We ran hybrid DFT (HSE06) on Bi3SbO2S4 (space group Cm, monoclinic) (remark: doubtful: it includes the strain energy of another functional's geometry) and found that its E_mix (ref. Bi2OS2 and Sb2OS2, both Cmc21) is -9.209 meV per atom.